Simulation summary

thermal ALD of HfSi on Si-terminated HfSi(210) (axes b < c < a) from HfCp2Cl2, then Si2Cl6, then H2, doses: 10 Pa for 2 s then 100 Pa for 10 s then 100 Pa for 10 s, with 5 s purges
functional: a mean-field microkinetic model on rev-vdW-DF2 (worse than guessing on published processes)
remark: this model missed its lab check; the model has no sink for the precursor's carbon, so any that stays limits growth; some by-products' volatility is assumed; no growth of HfSi, with solid HfC favoured; that may be false, as this functional puts deposition too far uphill
net Hf growth per cycle (200 °C): 0.00 atoms/nm²
net Si growth per cycle (200 °C): 0.00 atoms/nm²
net Hf growth per cycle (300 °C): 0.00 atoms/nm²
net Si growth per cycle (300 °C): 0.00 atoms/nm²
net Hf growth per cycle (400 °C): 0.00 atoms/nm²
net Si growth per cycle (400 °C): 0.00 atoms/nm²